r²SCAN predicts that rhombohedral B2NSb (R3m, rhombohedral) has a D_calc of 5.351 g/cm3, a mean NN distance of 1.787 angstrom, a cell parameter a of 3.252 angstrom, a lattice parameter c of 16.00 angstrom and a mean N-site bond distance (CN = 4) of 1.837 angstrom.

Tersoff (force field) gives 4H-SiC (P63mc) (at 10 GPa) a min. optical phonon freq. at Γ (imag. as negative) of 216.8 1/cm.

SevenNet-l3i5 (machine-learned potential) gives hexagonal ordered ScGa0.5Al0.5O3 (P-6m2, hexagonal) (biaxially strained by -3.6% in the (0001) plane) an average volume per atom of 10.5 Å³ per atom.

PBEsol predicts that orthorhombic ordered Ti0.5Hf0.5 (Pmm2, orthorhombic) (uniaxial [100] strain of +1%) has an electronic DOS in a window of about ±0.2 eV centered on the Fermi energy of 0.918 states/eV per atom, a ΔE vs. the undeformed cell of 1.162 meV/atom and a stress along the uniaxial loading direction (positive for tension) of 2.098 GPa.

MACE-MPA-0 (machine-learned potential) predicts that trigonal SnPb3C4 (P3m1, trigonal) has a formation energy from the elements of 1.25 eV atom⁻¹.

SevenNet-0 (machine-learned potential) gives rhombohedral GeZnTe2 (R-3m, rhombohedral) a min. optical phonon freq. at Γ (imag. as negative) of -59.83 1/cm.

PET-OMAD-S (machine-learned potential) gives tetragonal Hg2ZnS2Se (I-4m2, tetragonal) an average volume per atom of 24.1 Å³ per atom.

PET-OMat-S (machine-learned potential) predicts that TiSiC2 (Cm) (+0.8% biaxial strain in the (001) plane) has a ΔE vs. the undeformed cell of 1.498 meV/atom and an average in-plane stress (tensile positive) of 2.516 GPa.